DFT results

With DFT (PBEsol), we obtain for CoFeBi2O8 (space group Cmmm) (at 3 GPa) a density of states within about 0.4 eV of the Fermi level of 0.570 states/eV per atom, a spin polarisation near the Fermi level of -20.88 % and a largest spin moment on one atom of 1.699 μB.